DFT results

beta-Ti₃Au (Pm3̄n) | G0W0 from r²SCAN | hot-electron lifetime at 2 eV (G0W0) 3.4 fs | inelastic mean free path of electrons at 2 eV from one-shot GW 0.8 nm | inelastic mean free path of electrons at 5 eV from one-shot GW 0.4 nm | τh at 2 eV (G₀W₀) 2.1 fs | inelastic scattering length of holes at 2 eV in the G0W0 approximation 0.8 nm
In₃Te₂ (R3̄m), start: r²SCAN | G0W0 from r²SCAN | hot-electron lifetime at 2 eV (G0W0) 4.5 fs | inelastic mean free path of electrons at 2 eV from one-shot GW 2.12 nm | τh at 2 eV (G₀W₀) 9.1 fs | inelastic scattering length of holes at 2 eV in the G0W0 approximation 3.5 nm | inelastic mean free path of electrons at 5 eV from one-shot GW 1.0 nm
Sc₃TiNi₄ (P4/mmm) | G0W0 from r²SCAN | hot-electron lifetime at 2 eV (G0W0) 4.6 fs | inelastic mean free path of electrons at 2 eV from one-shot GW 1.1 nm | inelastic mean free path of electrons at 5 eV from one-shot GW 0.38 nm | τh at 2 eV (G₀W₀) 5.6 fs | inelastic scattering length of holes at 2 eV in the G0W0 approximation 0.8 nm
CaAgSn (P6̄m2) | G0W0 from r²SCAN | hot-electron lifetime at 2 eV (G0W0) 12.2 fs | inelastic mean free path of electrons at 2 eV from one-shot GW 5.3 nm | inelastic mean free path of electrons at 5 eV from one-shot GW 0.75 nm | τh at 2 eV (G₀W₀) 4.1 fs | inelastic scattering length of holes at 2 eV in the G0W0 approximation 2.6 nm
YRuCu (Imma) | G0W0 from r²SCAN | hot-electron lifetime at 2 eV (G0W0) 5.5 fs | inelastic mean free path of electrons at 2 eV from one-shot GW 1.5 nm | inelastic mean free path of electrons at 5 eV from one-shot GW 0.63 nm | τh at 2 eV (G₀W₀) 5.9 fs | inelastic scattering length of holes at 2 eV in the G0W0 approximation 1.6 nm
SrMgPt (Pnma) | G0W0 from r²SCAN | hot-electron lifetime at 2 eV (G0W0) 4.5 fs | inelastic mean free path of electrons at 2 eV from one-shot GW 1.6 nm | inelastic mean free path of electrons at 5 eV from one-shot GW 0.5 nm | τh at 2 eV (G₀W₀) 9.4 fs | inelastic scattering length of holes at 2 eV in the G0W0 approximation 2.3 nm
BaSbAs (P2₁/m) | G0W0 from r²SCAN | hot-electron lifetime at 2 eV (G0W0) 7.1 fs | inelastic mean free path of electrons at 2 eV from one-shot GW 5.1 nm | inelastic mean free path of electrons at 5 eV from one-shot GW 1.3 nm | τh at 2 eV (G₀W₀) 2.8 fs | inelastic scattering length of holes at 2 eV in the G0W0 approximation 1.3 nm
ZrNiSi (Pnma) | G0W0 from r²SCAN | hot-electron lifetime at 2 eV (G0W0) 7.1 fs | inelastic mean free path of electrons at 2 eV from one-shot GW 2.3 nm | inelastic mean free path of electrons at 5 eV from one-shot GW 0.6 nm | τh at 2 eV (G₀W₀) 5.8 fs | inelastic scattering length of holes at 2 eV in the G0W0 approximation 0.6 nm
YSc₃Ni₄ (R3̄m) | G0W0 from r²SCAN | hot-electron lifetime at 2 eV (G0W0) 6.5 fs | inelastic mean free path of electrons at 2 eV from one-shot GW 1.3 nm | inelastic mean free path of electrons at 5 eV from one-shot GW 0.4 nm | τh at 2 eV (G₀W₀) 5.7 fs | inelastic scattering length of holes at 2 eV in the G0W0 approximation 0.5 nm
MoAlSi (I4mm) | G0W0 from r²SCAN | hot-electron lifetime at 2 eV (G0W0) 11.6 fs | inelastic mean free path of electrons at 2 eV from one-shot GW 5.8 nm | inelastic mean free path of electrons at 5 eV from one-shot GW 1.4 nm | τh at 2 eV (G₀W₀) 2.9 fs | inelastic scattering length of holes at 2 eV in the G0W0 approximation 1.2 nm
Hf4C3Sb (P63/mmc) | G0W0 from r²SCAN | hot-electron lifetime at 2 eV (G0W0) 9.7 fs | inelastic mean free path of electrons at 2 eV from one-shot GW 3.9 nm | inelastic mean free path of electrons at 5 eV from one-shot GW 0.9 nm
Nb3Te2 (I4/mmm) | G0W0 from r²SCAN | hot-electron lifetime at 2 eV (G0W0) 6.8 fs | inelastic mean free path of electrons at 2 eV from one-shot GW 2.01 nm | inelastic mean free path of electrons at 5 eV from one-shot GW 0.7 nm | τh at 2 eV (G₀W₀) 6.6 fs | inelastic scattering length of holes at 2 eV in the G0W0 approximation 1.9 nm